Simulation summary

rhombohedral Sc3In3TiSe8 in R-3m, #166 / r2SCAN+rVV10 / interband ε2 (0.5 eV): 1.5 / interband ε2 (0.75 eV): 2.0 / interband ε2 (1 eV): 4.1 / interband ε2 (1.25 eV): 7.2 / interband ε2 (1.5 eV): 8.2 / interband ε2 (2 eV): 5.6